Simulation summary

At the optB88-vdW level, monoclinic CaCo3ZnAl in P2/m, No. 10 shows a density of states within about 0.2 eV of the Fermi energy of 1.007 states/eV per atom, a near-EF spin polarization of -51.99 % and a maximum site-projected spin moment of 1.221 Bohr magnetons.

According to PBEsol, orthorhombic Pt5Tl in Cmmm, No. 65 has a density of states within about 0.2 eV of the Fermi energy of 0.978 states/eV per atom.

At the WC level, orthorhombic BaCaCuAg in Amm2, No. 38 shows a density of states within about 0.2 eV of the Fermi energy of 0.649 states/eV per atom and a Fermi velocity averaged over the Fermi surface of 4.309 10⁵ m/s.

At the mBEEF level, tetragonal TaNi in P4/nmm, No. 129 (+1.5% biaxial strain in the (001) plane, other dimensions held) shows a density of states within about 0.2 eV of the Fermi energy of 0.543 states/eV per atom, a Fermi velocity averaged over the Fermi surface of 4.522 10⁵ m/s, an energy relative to the unstrained structure of 8.853 meV per atom and a ⟨σ∥⟩ (tension positive) of 6.360 GPa.

According to r²SCAN, TiMn2Si in Fm-3m (remark: doubtful) has a density of states within about 0.2 eV of the Fermi energy of 0.641 states/eV per atom, a Fermi velocity averaged over the Fermi surface of 2.530 10⁵ m/s, a near-EF spin polarization of -99.56 % and a maximum site-projected spin moment of 1.359 Bohr magnetons.

At the HSE06 level, cubic V2MoCr in F-43m, No. 216 (-1.5% biaxial strain in the (001) plane) shows a density of states within about 0.2 eV of the Fermi energy of 0.678 states/eV per atom, a Fermi velocity averaged over the Fermi surface of 6.139 10⁵ m/s, an energy relative to the unstrained structure of 6.454 meV per atom and a ⟨σ∥⟩ (tension positive) of -5.909 GPa.

According to optPBE-vdW, rhombohedral Ca2Mg3Au in R-3m, No. 166 (remark: doubtful) has a density of states within about 0.2 eV of the Fermi energy of 0.679 states/eV per atom.

At the r²SCAN level, orthorhombic Rh3AsP in I2_12_12_1, No. 24 shows a density of states within about 0.2 eV of the Fermi energy of 0.472 states/eV per atom.